Calculated properties

When VHf3P4 (P3m1) is calculated with SevenNet-l3i5 (machine-learned potential), the G_VRH is 54.32 GPa, the Hill-averaged Young's modulus is 144.2 GPa, the elastic constant C11 is 191.1 GPa, the elastic constant C12 is 102.6 GPa, the elastic constant C13 is 123.1 GPa and the elastic constant C33 is 170.2 GPa.
When Ga3AlCr (R-3m) is calculated with SevenNet-0 (machine-learned potential), the G_VRH is 39.63 GPa, the Hill-averaged Young's modulus is 105.5 GPa, the highest phonon frequency at q = 0 for the cell used in the calculation is 409.2 cm-1, the Poisson's ratio (Voigt–Reuss–Hill average) is 0.331, the polycrystalline longitudinal sound velocity is 5.434 km/s and the transverse wave speed c_T in a polycrystalline solid is 2.732 km/s.
When hR24-WB3 is calculated with PET-MAD-S 1.6 (machine-learned potential), the G_VRH is 236.1 GPa, the Hill-averaged Young's modulus is 560.1 GPa, the elastic constant C11 is 653.1 GPa, the elastic constant C12 is 151.6 GPa, the elastic constant C13 is 149.5 GPa and the elastic constant C33 is 491.8 GPa.
When HfMgO3 (R-3) is calculated with PET-OMat-S (machine-learned potential), the G_VRH is 74.09 GPa, the Hill-averaged Young's modulus is 189.8 GPa, the elastic constant C11 is 283.1 GPa, the elastic constant C12 is 127.7 GPa, the elastic constant C13 is 72.62 GPa and the elastic constant C33 is 213.8 GPa.